Computed values

According to r²SCAN, an O atom (bonded to 3 Ga and 1 Zn; 3.14 Å from the defect) at an O vacancy holding one H (charge +1; as H on metal; the missing O was bonded to 1 In and 3 Zn; nearest metals Zn at 1.9 Å, Zn at 1.9 Å, Zn at 2.3 Å, In at 2.4 Å and Ga at 3.6 Å) in a-InGaZnO4 cooled at a rate of 270 × 10¹² K/s (remark: such values missed their lab check; a learned potential made the glass) has a ¹⁷O quadrupole coupling constant (C_Q) of -2.98 MHz and a quadrupolar asymmetry parameter ηQ of 0.36.